{"compound": "ZrHfO4", "space_group": "Pc", "system": "Ta incorporated on the Hf sublattice neighboring H at an interstitial site, polar orthorhombic phase, Hf and Zr in alternate (001) planes, charge -1, spin 1/2, about C1 symmetry, nucleus: Zr with 7 O at 2.03 to 2.27 Å, 3.42 Å from the atom with the most spin", "method": "r2SCAN on HSE06 geometries", "remark": "hardly checked against measurements for such a metal; the isotropic part lacks core polarization; in a test radical the isotropic part was over 25% off the all-electron value", "b(⁹¹Zr) (axial hf coupling, A∥ = a + 2b) [MHz]": 0.64}
{"compound": "monoclinic ZrO2", "space_group": "P21/c", "system": "Sc on Zr's site next to Ta on Zr's site, charge -1, spin 1/2, about C1 symmetry, nucleus: Zr with 7 O at 2.05 to 2.28 Å, 3.45 Å from the atom with the most spin", "method": "r2SCAN on HSE06 geometries", "remark": "hardly checked against measurements for such a metal; the isotropic part lacks core polarization; in a test radical the isotropic part was over 25% off the all-electron value", "b(⁹¹Zr) (axial hf coupling, A∥ = a + 2b) [MHz]": 0.55}